Formula; Space group; Functional; Remark; Result
Sr2YS3; No. 194; r2SCAN+rVV10; -; "largest atom-resolved magnetic moment 0.22 Bohr magnetons; magnetization 0.00 T; E(lowest non-FM order) − E(FM) -13 meV per magnetic atom"
La3Ge2; R-3; DFT (r2SCAN); the magnetic order is undecided; "largest atom-resolved magnetic moment 0.09 Bohr magnetons; magnetization 0.06 T; absolute spin polarisation at the Fermi level 0.00 %"